According to DFT-HSE06, magnesium oxide (No. 194) has a computed band-gap energy of 6.25 eV. In experiments on MgO (phase not stated), the band gap is 7.8 eV (bulk value, approximate).